Computed values

According to PBEsol0, AgIn4I5 (space group R-3m, no. 166) has an elastic constant C33 of 28.34 GPa, an elastic constant C44 of 12.84 GPa, a Poisson's ratio (Hill average) of 0.392, a longitudinal speed of sound in a polycrystal of 2.259 km/s, a transverse speed of sound in a polycrystal of 0.951 km/s and an elastic Debye temperature of 95.96 K.